Calculated properties

gas-phase protolysis MoH(NH2)Cp2 + NH3 → Mo(NH2)2Cp2 + H2
functional: transition-state theory with Eckart tunneling on r²SCAN-D4//ωB97X-D3(BJ)
remark: the same calculation in ωB97M-V missed its lab check on rates
log10 k at 100 °C (high-pressure limit, k in cm³ molecule⁻¹ s⁻¹): -35.8
log10 k at 200 °C (high-pressure limit, k in cm³ molecule⁻¹ s⁻¹): -31.1
log10 k at 300 °C (high-pressure limit, k in cm³ molecule⁻¹ s⁻¹): -28.0
log10 k at 400 °C (high-pressure limit, k in cm³ molecule⁻¹ s⁻¹): -25.7

first intermediate in the aqueous cleavage of the Si-N bond of SiF3-N(CH3)2 (a cluster model of SiCN) by HF with H3O⁺, 3 further explicit waters, etchant at 1 mol/L, its parts already together, associative path; at this point: adduct
functional: B3LYP-D4/C-PCM
Si–N(leaving group) distance: 1.939 Å

a single Au adatom at a B step (with a triangular microfacet) of Ru(0001)
functional: DFT-PBEsol
energy at the lower step edge relative to the terrace: -0.575 eV

alpha-quartz SiO2, Mg on the Si site adjacent to F on the O site (MgSi–FO), in its lowest form at each charge
functional: DD-r²SCAN
remark: the supercell may bias an open shell's anisotropy; not checked against measurements
lowest eigenvalue of the elastic dipole tensor in charge state 0 (positive for lattice expansion): 0.1 eV
intermediate eigenvalue of the elastic dipole tensor in charge state 0 (positive for lattice expansion): 1.7 eV
largest eigenvalue of the defect force-dipole tensor at charge 0 (positive when the defect expands the lattice): 8.8 eV

β-Si3N4(0001) with 6.0 × 10¹⁴ F/cm² and 6.0 × 10¹⁴ NH/cm², etch step (*N)2(*NH)SiF + H2O(g) → (*N)(*NH)SiF(OH) + *NH (H2O breaking the Si-N back bond (to *N)), 1.50 nm² cell
functional: r²SCAN+rVV10
remark: charges from the smooth valence density
q_Bader summed over the atoms from the gas (adsorbed product state): -0.33 e

amorphous In-Zn-O with In:Zn = 1:3, O atom (bonded to 4 Zn; 3.58 Å from the defect) at interstitial H (charge +1; as a hydroxyl; nearest metals Zn at 2.4 Å, Zn at 2.4 Å, Zn at 2.5 Å, Zn at 2.5 Å and In at 3.0 Å)
functional: LAK on r²SCAN geometries
remark: such values missed their lab check; a learned potential made the glass; includes a lasting rearrangement of the glass
oxygen-17 quadrupolar coupling C_Q: -1.46 MHz

S diffusion along the coincidence-site-lattice interface between Rh(111) and N-terminated WC-structured TaN(0001), matched at 16:13 surface cells, rotated by 13.9°, TaN strained by 1.5% and 1.5%
functional: DFT-r2SCAN
remark: this method missed its lab check; an idealized interface
segregation energy, E_seg, with respect to the most stable bulk site in Rh (negative for attraction): -1.30 eV

product complex of the gas-phase protolysis Ru(Me-amd)2(CO)2 + (CH3)2NNH2 → Ru(CH3N(CH3)NH)(Me-amd)(CO)2 + HMe-amd, singlet; HMe-amd: N,N'-dimethylacetamidine, Me-amd: N,N'-dimethylacetamidinate
functional: ωB97M-V//ωB97X-D3(BJ)
remark: not checked against measurements
relative enthalpy at 298 K (vs. separated reactants): -31.2 kJ/mol

zincblende InP (space group F-43m), S on the P site adjacent to N on the P site (SP–NP), charge +1, Cs symmetry, local vibrational mode: the highest of 3, mainly a stretch of In-N
functional: HSE06 at r²SCAN's lattice
harmonic vibrational frequency (64-site supercell, single k-point): 473 cm-1

1L AgBiP2S6 (CuInP2S6 prototype), relaxed from a polar start, dipole pointing up
functional: r²SCAN+rVV10
remark: not checked against measurements; it has no polar well
Bi–S distance, CN(Bi) = 6: 2.84 Å
smallest Ag-S separation for Ag atoms having 6 neighbors: 2.73 Å
longest Ag–S contact around Ag in 6-fold coordination: 2.82 Å

O-vacancy defect in a-In-Ga-Zn-O of metal composition In:Ga:Zn = 2:3:1 (atomic), 174-atom sample no. 2
functional: HISS + transition-state theory with r²SCAN prefactors
remark: a learned potential made the glass; not checked against measurements; corrected for the glass's own relaxation
log10 of the diffusion prefactor in cm²/s (charge +2, 100 to 400 °C): -0.7

gaseous YCl2(NMe2), name: dichloro(dimethylamido)yttrium
functional: CCSD(T)//ωB97X-D3(BJ)
remark: not checked against measurements
first vertical ionization energy: 8.66 eV
adiabatic ionisation energy: 8.01 eV
VEA: 0.87 eV
EA_ad: 1.07 eV
anion vertical detachment energy: 1.25 eV

Pt(111)/wz-Al0.67Sc0.33N(0001)/Pt(111) heterostructure under short-circuit conditions, 8 cation planes thick, ordered alloy with zigzag chains of the rarer cation, fcc Pt strained to fit the film, single domain, with 1/3 F added for each outermost cation at its top interface, polarized toward the top interface
functional: r²SCAN+rVV10
remark: not checked against measurements; includes any change in the interface's reconstruction
energy change from the stoichiometric interface (relative to F2 at 0 K, uncorrected): -2.75 eV per F added

oxygen vacancy (V_O) in amorphous indium tin oxide with In:Sn = 5:1, mean over sites, Fermi level at the conduction band minimum, against ½O2
functional: DD-PBE0
remark: a learned potential made the glass; not checked against measurements
energy required to form the defect in charge state +2: 2.11 eV

monoclinic Ga2O3, Li on the Ga site adjacent to Ca on the Ga site (LiGa–CaGa), charge 0, spin 1/2, on the Ga site with 4 O at a mean 1.84 Å and the Ga site with 6 O at a mean 2.00 Å, about C1 symmetry, nucleus: Ca with 6 O at 2.15 to 2.44 Å, part of the defect, 2.43 Å from the atom with the most spin
functional: r²SCAN on HSE06 geometries
⁴³Ca nuclear quadrupole coupling constant: -5.42 MHz
spin density integrated over the atom's Voronoi cell: 0.001 electrons

Br_Se-substituted γ-InSe (R3m) at an Br fraction of 2% on the Se site, 3.4×10²⁰ cm⁻³, bulk layered crystal, periodic array of neutral dopants, site beside 3 In (in its layer's upper half, along z), at the undoped r2SCAN+rVV10 lattice, site symmetry 3m, no spin-orbit coupling
functional: r²SCAN on r²SCAN+rVV10 geometries
remark: the same calculation in HSE06 missed its lab check; another form is close in energy, and other methods may prefer it; the sampled k-points may miss some valleys
electron conductivity effective mass: 0.331 mₑ
ωp (unscreened): 1.19 eV